| compound | method | result |
|---|---|---|
| CH3N(C)CH2CNCH3* on Co(0001) | rev-vdW-DF2 | smallest bond length between C of the adsorbate and Co of the surface 1.84 Å; smallest bond length between N of the adsorbate and Co of the surface 2.02 Å; longest carbon-nitrogen bond length in the adsorbate 1.47 Å; C–C bond length in the adsorbate 1.52 Å |
| CH3CH(C)CH3 adsorbed on Al/Co-terminated CoAl(110) | rev-vdW-DF2 | smallest bond length between C of the adsorbate and Co of the surface 1.83 Å; smallest bond length between C of the adsorbate and Al of the surface 2.40 Å; d_max(C-C) within the adsorbate 1.54 Å |